First-principles data

Ca2NbO6Y [P2_1/c, #14] by r²SCAN => density 4.55 g cm⁻³, energy relative to competing phases 10 meV per atom, atomisation energy per atom 6.56 eV atom⁻¹
Cr2O6V [P4_2/mnm, #136] by r²SCAN => density 4.84 g cm⁻³, energy relative to competing phases 34 meV per atom, atomisation energy per atom 5.55 eV atom⁻¹, DOS at E_F 0.16 per eV per atom
Te5Ti [Cmcm, #63] by optB86b-vdW => density 6.04 g cm⁻³, energy relative to competing phases 6 meV per atom, DOS at E_F 0.21 per eV per atom
FeO40Sn3Ti16 [P1, #1] by r²SCAN => density 4.71 g cm⁻³, energy relative to competing phases 33 meV per atom, atomisation energy per atom 6.36 eV atom⁻¹
Ba2NbS4 [I4/mmm, #139] by r²SCAN => density 4.47 g cm⁻³, energy relative to competing phases 25 meV per atom, atomisation energy per atom 5.11 eV atom⁻¹, DOS at E_F 0.29 per eV per atom
C3Cl4NSc8 [R-3m, #166], NM calculation by r²SCAN => density 3.66 g cm⁻³, atomisation energy per atom 5.57 eV atom⁻¹, DOS at E_F 0.425 per eV per atom
SrZnPF [P4/nmm] by r2SCAN+rVV10 => density 4.71 g cm⁻³, energy relative to competing phases -14 meV per atom, atomisation energy per atom 4.15 eV atom⁻¹
ZnGa2GeN4 [I-42m] by r2SCAN+rVV10 => density 6.14 g cm⁻³, energy relative to competing phases 5 meV per atom, atomisation energy per atom 4.42 eV atom⁻¹
Th5BSb4 [I4/m] by r2SCAN+rVV10 => density 9.15 g cm⁻³, energy relative to competing phases 95 meV per atom, atomisation energy per atom 5.79 eV atom⁻¹, DOS at E_F 0.59 per eV per atom
Eu3Rh [Pnma, #62] by r²SCAN => density 7.52 g cm⁻³, energy relative to competing phases -3 meV per atom, atomisation energy per atom 3.33 eV atom⁻¹, DOS at E_F 0.91 per eV per atom
Hg8Zn7VO16 [C2/m] by r2SCANh => density 9.26 g cm⁻³, energy relative to competing phases 140 meV per atom
Ca2AuP [R-3m] by r2SCAN+rVV10 => density 4.90 g cm⁻³, energy relative to competing phases 109 meV per atom, atomisation energy per atom 3.95 eV atom⁻¹
AlSiW [P3_212, #153] by DFT-LDA => density 9.56 g cm⁻³, energy relative to competing phases -3 meV per atom, DOS at E_F 0.51 per eV per atom
CdIr [Pm-3m, #221] by r²SCAN => density 15.35 g cm⁻³, atomisation energy per atom 3.80 eV atom⁻¹, DOS at E_F 0.642 per eV per atom
Tl2CdGeTe4 [I-42m] by r²SCAN => density 6.97 g cm⁻³, energy relative to competing phases -6 meV per atom, atomisation energy per atom 2.62 eV atom⁻¹
Cu3SbTe4 [I-42m, #121] by r2SCAN+rVV10 => density 6.22 g cm⁻³, energy relative to competing phases 26 meV per atom, atomisation energy per atom 3.20 eV atom⁻¹, DOS at E_F 0.26 per eV per atom